Crystal  Symmetry  Functional  Volume per atom [Å^3/atom]
Br6 Cs1 W1  R-3  r²SCAN+rVV10  32.0
ordered ZrBr₁.₅Cl₀.₅  P2₁/m  r²SCAN+rVV10  25.1